First-principles data

crystal  space group  system  method  remark  result
orthorhombic NaGdTiO4  Pbcm  -  r²SCAN+U  -  bulk modulus B0 117 GPa
Ti2Rh6B  Fm-3m  (110) surface  DFT-r2SCAN  -  work function 4.32 eV
triclinic RbBi2Br7  P-1  -  r²SCAN+rVV10  -  E_f -1.07 eV atom⁻¹
fcc Y  Fm-3m  without spin polarization  r²SCAN+rVV10  -  E_f 0.09 eV atom⁻¹
orthorhombic Y4Sb3Se  Cmmm  (010) facet  DFT-r2SCAN  -  r2SCAN-calculated energy of nondissociative adsorption of NH3 -1.02 eV
Cu3Ga3Te4Se2  C2  -  DFT-r2SCAN  -  E_f -0.40 eV atom⁻¹
orthorhombic YNi2Si  Pnma  (201) facet, without spin polarization  DFT-PBEsol  -  surface formation energy 1.72 J/m2
hexagonal InMo3S3  P63/m  (31-40) facet  DFT-r2SCAN  perhaps lowered by a distortion  surface formation energy 0.15 J/m2
monoclinic LiBi3S5  C2/m  -  DFT-r2SCAN  -  volume per atom 24.4 Å³ per atom
D019 Co3Pt  P63/mmc  -  DFT-r2SCAN  -  volume per atom 12.0 Å³ per atom
orthorhombic Cd2ZnS3  Imm2  (132) facet  DFT-r2SCAN  -  surface formation energy 0.48 J/m2
tetragonal Cu3SbTe4  I-42m  neutral vacancy on the Cu sublattice  r²SCAN+rVV10  -  ΔM_tot per vacancy 0.00 Bohr magnetons
Fe4Ta2O9  P-1  -  DFT-r2SCAN  -  shear modulus 51 GPa; Young's modulus E 139 GPa
Aurivillius-phase SrBi2Nb2O9  Cmc21  (311) facet  DFT-r2SCAN  -  surface formation energy 0.90 J/m2
tetragonal Ag2CdSiTe4  I-42m  -  DFT-r2SCAN  -  volume per atom 31.5 Å³ per atom
La2Ir2In  C2/c  -  DFT-r2SCAN  -  bulk modulus B0 93 GPa
triclinic AsSeS5  P1  -  r²SCAN+rVV10  -  depth of the hole polaron level 0.28 eV; EST(h⁺) 0.057 eV
cubic Ni2TiSi  Fm-3m  (110) facet  RPBE  -  RPBE molecular adsorption energy of H2O -0.70 eV
tetragonal Ga2AlSb3  I-4m2  -  DFT-r2SCAN  -  E_f -0.24 eV atom⁻¹
double perovskite Ba2MgWO6  Fm-3m  -  an optimally tuned hybrid with spin-orbit coupling  -  calculated band-gap energy 4.91 eV
BaSnSi3O9  P-6c2  -  DFT (LDA)  -  total magnetic moment per atom 0.00 μ_B/atom
byströmite (MgSb2O6)  -  -  a search for surface states (r²SCAN)  may differ on a face or cut of like energy  calculated extent of unoccupied surface states into the band gap 0.28 eV; calculated band gap narrowing due to occupied surface states 0.83 eV; calculated energy range of the band gap covered by surface states 1.11 eV
In4Sb3P  I-42m  -  r²SCAN+rVV10  -  calculated band-gap energy 0.24 eV
cubic TaNb6Sb  Pm-3  (100) facet  DFT-r2SCAN  -  surface formation energy 2.22 J/m2